Crystal & Case & Theory & Remark & Result \\
\hline
silanol-terminated SiO₂ (α-cristobalite, (101) face) with 4.9 single ≡Si–OH sites per nm² & Ru atom (in C7H5O2Ru; bonded to 7 C, and to O of the surface) of the adsorbed product of the step O-H* + RuCpEt(CO)2 → O-Ru(C5H5)(CO)2* + C2H6, at a coverage of 0.61/nm² & PBEsol ΔSCF on r²SCAN+rVV10 geometries & its lab check passed, but had no case like this; its calibration, in a metal, may not carry over; the product may have lower forms; less sure for a transition metal in a compound & Ru 3d5/2 core-electron binding energy (CEBE) from the adsorbate-free substrate's vacuum level on a scale anchored to one measured line 288.18 eV \\
antiphase boundary on (0 0 1) with displacement vector 1/2[1 0 0] in fluorite PtAl2 & - & PBEsol+SOC + Landauer transport & the same calculation in r2SCAN missed its lab check on pure metals' clean boundaries & AR 0.511 fΩ m²; average reflection probability R 30.6 %; Landauer–Büttiker conductance per unit area 0.5990 ×10¹⁵ S/m² \\
Ti(OMe)4 adsorbed on bare TiN(100) & coverage 0.86 per nm², intact & r²SCAN+rVV10 & - & adsorbate net charge from Bader analysis -0.74 e; adsorbate-induced work function change -0.40 eV \\
amorphous InGaZnO_x (In/Ga/Zn molar ratio 1/4/1) & O atom (bonded to 3 Ga; 2.25 Å from the defect) at interstitial H (charge +1; as a hydroxyl; nearest metals Ga at 2.3 Å, Zn at 2.5 Å, Ga at 2.5 Å, Ga at 2.5 Å and Zn at 2.8 Å) & HSE06 on r²SCAN geometries & such values missed their lab check; a learned potential made the glass & ¹⁷O quadrupole coupling constant (C_Q) 4.02 MHz \\
H interstitial near the amorphous HfO₂/amorphous InGaZn₄O₇ interface & distance to interface 2 = 0.7 Å, in a-HfO₂, CN(O) = 1 at q = +1, CN(In) = 1 and CN(Zn) = 1 at q = -1 & HSE & one site in one model; one charge is only metastable; its depth differs with its charge; this method missed its lab check; includes rebonding & configuration coordinate displacement ΔQ for the +1/-1 transition 10.3 amu^½ Å \\
aqueous conversion of [Bi(NH3)6(H2O)2]³⁺ (dodecahedral, singlet) to [Bi(NH3)6]³⁺ (octahedral, singlet) & balanced with H2O(l) & ωB97M-V/SMD//B3LYP-D4 with 12 explicit outer waters and a learned potential's vibrations & not checked against measurements; unsure by about 10 kJ/mol & standard Gibbs energy change (ΔG°, 25 °C) 34.0 kJ/mol \\
bond cleavage in adsorbed MoOI yielding MoO* + I* on the Mo/Si termination of tetragonal MoSi₂(110) & - & harmonic transition-state theory on RPBE//rev-vdW-DF2 & the saddle has no imaginary mode on a rigid slab & log10(kf/s⁻¹) at 200 °C -3.3; log10(kf/s⁻¹) at 300 °C -0.5; log10(kf/s⁻¹) at 400 °C 1.4; log10 of the reverse reaction rate per site in s⁻¹ at unit coverages and 300 °C 9.3 \\
gas-phase reaction WF4(OH)2 → WF3(OH)2 + F & - & r²SCAN-D4//PBE0-D3(BJ) & - & BDE_298 486.8 kJ/mol \\